| formula | symmetry | functional | result |
|---|---|---|---|
| Ga₇Fe₉O₂₄ | P1 | r2SCAN+U | stiffness matrix element C24 0.4 GPa; stiffness matrix element C25 -3.5 GPa; stiffness matrix element C26 -1.4 GPa; stiffness matrix element C34 -1.2 GPa; stiffness matrix element C35 -1.2 GPa; stiffness matrix element C36 -1.2 GPa |
| CuMg₄Ba | Pmma | r2SCAN meta-GGA | stiffness matrix element C44 24.7 GPa; stiffness matrix element C55 13.9 GPa; stiffness matrix element C66 31.8 GPa |
| ZnB₂S₄O₁₆ | P2₁/c | r2SCAN meta-GGA | stiffness matrix element C11 66.1 GPa; stiffness matrix element C12 50.2 GPa; stiffness matrix element C13 43.8 GPa; stiffness matrix element C22 138 GPa; stiffness matrix element C23 45.1 GPa; stiffness matrix element C33 89.9 GPa |
| BiAg₄Ca | F4̄3m | r2SCAN meta-GGA | stiffness matrix element C11 97.0 GPa; stiffness matrix element C12 58.9 GPa; stiffness matrix element C44 28.0 GPa |
| Ca2Cu3AgGa4 | P-4m2 | r2SCAN meta-GGA | stiffness matrix element C11 102 GPa; stiffness matrix element C12 51.9 GPa; stiffness matrix element C13 72.5 GPa; stiffness matrix element C33 104 GPa; stiffness matrix element C44 35.6 GPa; stiffness matrix element C66 33.2 GPa |
| Ti4GaAlO2 | P-6m2 | r2SCAN meta-GGA | stiffness matrix element C11 291 GPa; stiffness matrix element C12 82.8 GPa; stiffness matrix element C13 120 GPa; stiffness matrix element C33 295 GPa; stiffness matrix element C44 112 GPa |
| ZnSr₂O₃ | Immm | r2SCAN meta-GGA | stiffness matrix element C44 88.0 GPa; stiffness matrix element C55 37.2 GPa; stiffness matrix element C66 44.1 GPa |
| BeCsI₃ | C2/m | r2SCAN+rVV10 | stiffness matrix element C46 1.2 GPa |
| Pd₂MgSi₂ | Fmmm | r2SCAN meta-GGA | stiffness matrix element C11 177 GPa; stiffness matrix element C12 97.3 GPa; stiffness matrix element C13 106 GPa; stiffness matrix element C22 127 GPa; stiffness matrix element C23 129 GPa; stiffness matrix element C33 201 GPa |
| Au₃Pt₂La₂ | C2/m | r2SCAN meta-GGA | stiffness matrix element C46 6.0 GPa |
| FeAl5 | Pmma | r2SCAN meta-GGA | stiffness matrix element C11 217 GPa; stiffness matrix element C12 67.2 GPa; stiffness matrix element C13 52.7 GPa; stiffness matrix element C22 78.2 GPa; stiffness matrix element C23 76.3 GPa; stiffness matrix element C33 214 GPa |
| NbTaS₄ | Pm | r2SCAN+rVV10 | stiffness matrix element C44 11.5 GPa; stiffness matrix element C55 11.3 GPa; stiffness matrix element C66 67.8 GPa; stiffness matrix element C15 -2.5 GPa; stiffness matrix element C25 2.7 GPa; stiffness matrix element C35 -0.1 GPa |